Calculated properties

| Compound | Method | Remark | Defect segregation energy with respect to bulk Al<sub>3</sub>Sc (negative = bound) [eV] |
|---|---|---|---|
| diffusion of the pair of substitutional Mo and a vacancy on Al sites along the Σ3 (112)[1-10] symmetric tilt grain boundary in L12 Al3Sc | RPBE | not checked against measurements | -1.06 |